Simulation summary

According to DFT-r2SCAN, a Cu$_{2}$MgZrS$_{4}$(101) slab (I-4, #82) has a surface energy σ of 0.49 J/m². At the DFT-r2SCAN level, the (101) surface of K3LiGe4 (Pnma) shows a surface energy σ of 0.32 J/m². At the DFT-r2SCAN level, a CaNi$_{4}$P$_{2}$(211) slab (P4$_{2}$/mnm, #136) (spin polarization neglected) shows a surface energy σ of 1.41 J/m². At the DFT-r2SCAN level, a NiMnAl$_{2}$O$_{6}$(11-23) slab (R3, #146) shows a surface energy σ of 1.76 J/m². According to r2SCAN+rVV10, the (120) surface of NiTe2 (Pnnm) (no spin) has a surface energy σ of 0.40 J/m². According to DFT-r2SCAN, a LiHoGe(30-31) slab (P-62m, #189) has a surface energy σ of 1.29 J/m². At the DFT-r2SCAN level, a tetragonal LiYO$_{2}$(101) slab shows a surface energy σ of 0.90 J/m². According to DFT-r2SCAN, the (110) surface of K5Ag6TbCu2F32 (C2) (remark: may be polar) has a surface energy σ of 0.32 J/m². According to DFT-r2SCAN, a TiNb$_{3}$N$_{4}$(100) slab (Pm-3m, #221) has a surface energy σ of 1.24 J/m². At the DFT-r2SCAN level, a LiLa$_{2}$YHfTiO$_{9}$(11-1) slab (P-1, #2) shows a surface energy σ of 1.28 J/m². According to r2SCAN+U, a Mn$_{4}$Ta$_{2}$O$_{9}$(10-10) slab (P-3c1, #165) has a surface energy σ of 1.01 J/m². At the DFT-r2SCAN level, a Ti$_{5}$CrIn$_{2}$(100) slab (I4/mcm, #140) shows a surface energy σ of 1.77 J/m².